Calculated properties

amorphous ternary oxide containing gallium and zinc in a mole ratio of 5 to 1, Ga atom (bonded to 4 O; 3.24 Å from the defect) at an O vacancy holding one H (charge +1; as H on metal; the missing O was bonded to 2 Ga and 2 Zn; nearest metals Ga at 1.9 Å, Zn at 2.0 Å, Zn at 2.3 Å, Ga at 2.4 Å and Ga at 3.2 Å)
functional: LAK on r²SCAN geometries
remark: such values missed their lab check; a learned potential made the glass
C_Q(⁷¹Ga): 10.4 MHz

a-In–Ga–Zn–O with cation ratio In:Ga:Zn = 2:2:1, Ga atom (neighbours O at 1.89, 1.97, 1.99, 2.06 and 2.07 Å; H at 1.78 Å; nearest metal In at 3.10 Å; 1.78 Å from the defect) at interstitial H (charge -1; as H on metal; nearest metals Ga at 1.8 Å, In at 2.0 Å, In at 2.7 Å, In at 3.0 Å and Ga at 3.0 Å)
functional: HSE06 on r²SCAN geometries
remark: such values missed their lab check; a learned potential made the glass; usually not the lowest form at this charge
C_Q(⁷¹Ga): 14.8 MHz
EFG asymmetry parameter η: 0.69

a-In–Ga–Zn–O with cation ratio In:Ga:Zn = 1:1:4, Ga atom (neighbours O at 1.84, 1.88 and 1.93 Å; H at 1.59 Å; nearest metal Zn at 3.02 Å; 1.59 Å from the defect) at interstitial H (charge -1; as H on metal; nearest metals Ga at 1.6 Å, In at 2.2 Å, Zn at 2.5 Å, In at 3.4 Å and Ga at 3.5 Å)
functional: HSE06 on r²SCAN geometries
remark: such values missed their lab check; a learned potential made the glass; usually not the lowest form at this charge; includes a lasting rearrangement of the glass
C_Q(⁷¹Ga): 29.6 MHz
EFG asymmetry parameter η: 0.65

amorphous In-Ga-Zn oxide (In:Ga:Zn = 1:3:6), Ga atom (with a share of the trapped electrons; neighbours O at 1.82, 1.85 and 2.00 Å; nearest metal Ga at 2.53 Å; 1.67 Å from the defect) at an O vacancy (charge 0; the missing O was bonded to 1 In, 2 Ga and 1 Zn; nearest metals Ga at 1.6 Å, Ga at 1.7 Å, Zn at 1.8 Å, In at 2.8 Å and Ga at 3.2 Å)
functional: HSE06 on r²SCAN geometries
remark: such values missed their lab check; a learned potential made the glass
C_Q(⁷¹Ga): 25.1 MHz
EFG asymmetry parameter η: 0.81

am-InGaZnO₄, Ga atom (with a share of the trapped electrons; neighbours O at 1.89, 1.89 and 2.02 Å; nearest metal Zn at 2.38 Å; 1.96 Å from the defect) at an O vacancy (charge 0; the missing O was bonded to 1 In, 1 Ga and 2 Zn; nearest metals Zn at 1.5 Å, Ga at 2.0 Å, Zn at 2.3 Å, In at 2.9 Å and Ga at 3.3 Å)
functional: HSE06 on r²SCAN geometries
remark: such values missed their lab check; a learned potential made the glass; the sign means little, as η is near 1
C_Q(⁷¹Ga): -28.9 MHz
EFG asymmetry parameter η: 0.95

am-Ga₂O₃, Ga atom (bonded to 5 O; 3.37 Å from the defect) at an O vacancy holding one H (charge +1; as H on metal; the missing O was bonded to 3 Ga; nearest metals Ga at 1.7 Å, Ga at 2.5 Å, Ga at 2.6 Å, Ga at 3.6 Å and Ga at 3.6 Å)
functional: LAK on r²SCAN geometries
remark: such values missed their lab check; a learned potential made the glass; includes a lasting rearrangement of the glass
C_Q(⁷¹Ga): -11.5 MHz

amorphous ternary oxide containing gallium and zinc in a mole ratio of 1 to 1, Ga atom (bonded to 4 O; 3.99 Å from the defect) at an O vacancy (charge 0; the missing O was bonded to 2 Ga and 1 Zn; nearest metals Zn at 1.6 Å, Ga at 1.6 Å, Ga at 2.7 Å, Zn at 3.7 Å and Ga at 3.7 Å)
functional: LAK on r²SCAN geometries
remark: such values missed their lab check; a learned potential made the glass
C_Q(⁷¹Ga): 21.2 MHz

amorphous ternary oxide containing indium and gallium in a mole ratio of 1 to 5, Ga atom (bonded to 4 O; 3.71 Å from the defect) at interstitial H (charge +1; as a hydroxyl; nearest metals Ga at 2.4 Å, Ga at 2.5 Å, In at 2.7 Å, Ga at 2.8 Å and Ga at 3.0 Å)
functional: r2SCAN meta-GGA
remark: such values missed their lab check; a learned potential made the glass
C_Q(⁷¹Ga): -13.0 MHz
EFG asymmetry parameter η: 0.63

a-In–Ga–Zn–O with cation ratio In:Ga:Zn = 1:3:2, Ga atom (bonded to 4 O; 3.64 Å from the defect) at interstitial H (charge +1; as a hydroxyl; nearest metals Ga at 2.3 Å, Zn at 2.4 Å, Zn at 2.7 Å, Zn at 2.7 Å and Ga at 3.2 Å)
functional: HSE06 on r²SCAN geometries
remark: such values missed their lab check; a learned potential made the glass
C_Q(⁷¹Ga): 21.7 MHz

a-In–Ga–Zn–O with cation ratio In:Ga:Zn = 1:1:2, Ga atom (bonded to 4 O; 3.90 Å from the defect) at interstitial H (charge -1; as a hydroxyl; nearest metals Zn at 2.4 Å, Zn at 2.5 Å, In at 2.7 Å, Zn at 2.8 Å and Zn at 3.3 Å)
functional: r2SCAN meta-GGA
remark: such values missed their lab check; a learned potential made the glass; metals trap two of the electrons, and in HSE06 such forms are almost never as stable as charge +1; includes a lasting rearrangement of the glass
C_Q(⁷¹Ga): -14.6 MHz
EFG asymmetry parameter η: 0.44

amorphous In-Ga-Zn oxide (In:Ga:Zn = 2:1:1), Ga atom (bonded to 4 O; 2.76 Å from the defect) at an O vacancy holding two H (charge 0; as two H on metals; the missing O was bonded to 1 In, 1 Ga and 1 Zn; nearest metals Zn at 1.5 Å, Ga at 2.0 Å, In at 2.2 Å, Ga at 2.8 Å and Zn at 3.7 Å)
functional: HSE06 on r²SCAN geometries
remark: such values missed their lab check; a learned potential made the glass
C_Q(⁷¹Ga): 23.2 MHz

amorphous ternary oxide containing gallium and zinc in a mole ratio of 1 to 2, Ga atom (bonded to 4 O at 1.81 to 1.92 Å) (the higher in coupling of 2 such), defect-free, melt-quenched sample 1
functional: LAK on r²SCAN geometries
remark: such values missed their lab check; a learned potential made the glass
C_Q(⁷¹Ga): -18.5 MHz

amorphous ternary oxide containing indium and gallium in a mole ratio of 1 to 1, Ga atom (bonded to 4 O; 3.70 Å from the defect) at interstitial H (charge -1; as H on metal; nearest metals Ga at 1.7 Å, In at 2.0 Å, Ga at 2.7 Å, In at 3.3 Å and In at 3.3 Å)
functional: HSE06 on r²SCAN geometries
remark: such values missed their lab check; a learned potential made the glass; usually not the lowest form at this charge; the sign means little, as η is near 1
C_Q(⁷¹Ga): 12.9 MHz

amorphous Ga-Zn oxide (Ga:Zn = 1:5), Ga atom (bonded to 4 O; 3.93 Å from the defect) at an O vacancy holding one H (charge +1; as H on metal; the missing O was bonded to 2 Ga and 1 Zn; nearest metals Ga at 1.7 Å, Zn at 1.8 Å, Ga at 3.0 Å, Zn at 3.5 Å and Zn at 3.5 Å)
functional: r2SCAN meta-GGA
remark: such values missed their lab check; a learned potential made the glass; includes a lasting rearrangement of the glass
C_Q(⁷¹Ga): 17.5 MHz
EFG asymmetry parameter η: 0.79

amorphous ternary oxide containing gallium and zinc in a mole ratio of 2 to 1, Ga atom (bonded to 4 O; 3.17 Å from the defect) at an O vacancy (charge +2; the missing O was bonded to 2 Ga and 1 Zn; nearest metals Zn at 2.6 Å, Ga at 2.9 Å, Ga at 3.0 Å, Ga at 3.1 Å and Ga at 3.2 Å)
functional: HSE06 on r²SCAN geometries
remark: such values missed their lab check; a learned potential made the glass
C_Q(⁷¹Ga): 15.0 MHz

amorphous In-Ga oxide (In:Ga = 1:2), Ga atom (bonded to 5 O; 3.84 Å from the defect) at interstitial H (charge -1; as H on metal; nearest metals In at 1.9 Å, In at 1.9 Å, Ga at 2.7 Å, Ga at 2.8 Å and Ga at 3.3 Å)
functional: LAK on r²SCAN geometries
remark: such values missed their lab check; a learned potential made the glass; usually not the lowest form at this charge
C_Q(⁷¹Ga): -12.2 MHz

a-In–Ga–Zn–O with cation ratio In:Ga:Zn = 2:3:1, Ga atom (bonded to 4 O; 2.88 Å from the defect) at an O vacancy holding one H (charge +1; as H on metal; the missing O was bonded to 1 In and 2 Ga; nearest metals Ga at 1.7 Å, In at 2.0 Å, Ga at 2.8 Å, Ga at 2.9 Å and Ga at 3.3 Å)
functional: HSE06 on r²SCAN geometries
remark: such values missed their lab check; a learned potential made the glass
C_Q(⁷¹Ga): -16.8 MHz